DFT results

* elementary step H$_{2}$O* + F* → HF* + OH* on Ru(0001): harmonic transition-state theory on r2SCAN+rVV10//rev-vdW-DF2 (remark: the same calculation in rev-vdW-DF2 missed its lab check on barriers; a lower minimum lies just before the saddle) log10 of the forward rate constant in s⁻¹ (200 °C, per site at unit coverages) 9.7, log10 of the forward rate constant in s⁻¹ (300 °C, per site at unit coverages) 10.2, log10 of the forward rate constant in s⁻¹ (400 °C, per site at unit coverages) 10.6